Calculations on a Ta2Co/AlN(0001) Schottky contact with r2SCAN with HSE06 band edges (remark: this method failed its lab check) yield an electron barrier of 2.71 eV and a hole barrier of 2.90 eV.

Calculations on a Lu/Cd2SeTe(001) Schottky contact with r2SCAN with HSE06 band edges (remark: this method failed a lab check: a barrier's change between two contacts on one III–V crystal; this method failed a lab check: a barrier's change between two nitrides or other such compounds on Si or Ge) yield an electron barrier of -0.19 eV and a hole barrier of 1.28 eV.

Calculations on a Pm-3m FeCo(110)/Fm-3m CaF2(110) Schottky contact with r2SCAN+rVV10 with HSE06 band edges (remark: this method failed a lab check: a barrier's change between two metals on one substrate) yield an electron barrier of 3.36 eV and a hole barrier of 6.13 eV.

Calculations on a PtGe2/InGaP2(001) Schottky contact with r2SCAN with HSE06 band edges (remark: this method failed a lab check: a barrier's change between two contacts on one III–V crystal; this method failed a lab check: a barrier's change between two nitrides or other such compounds on Si or Ge) yield an electron barrier of 1.04 eV and a hole barrier of 0.69 eV.

Calculations on Cu(111) on HfO2(210) (polar orthorhombic hafnia structure) with r2SCAN+rVV10 with HSE06 band edges yield an electron barrier of 2.65 eV.

Calculations on Li(110)/SrF2(111) with r2SCAN+rVV10 with HSE06 band edges yield an electron barrier of 1.56 eV.

Calculations on a Pm-3m Ti3AlC(100)/F-43m AlSb(110) Schottky contact with r2SCAN+rVV10 with HSE06 band edges (remark: this method failed a lab check: a barrier's change between two metals on one substrate) yield an electron barrier of 0.60 eV and a hole barrier of 0.96 eV.

With r2SCAN with HSE06 band edges, we obtain for ErSi on Si(111), with segregated Ge (remark: this method failed its lab check; 4f levels left out) an electron barrier of 0.44 eV and a hole barrier of 0.68 eV.